r2SCAN with HSE06 band edges predicts that an arsenic monovacancy (V$_{As}$) in ZnAlAsS (R3m, no. 160) (Δμ at the growth limit of lowest defect ΔH$_f$) (remark: further charges may be stable) has an E$_f$(q = -3, E$_F$ = E$_{VBM}$) of 9.26 eV.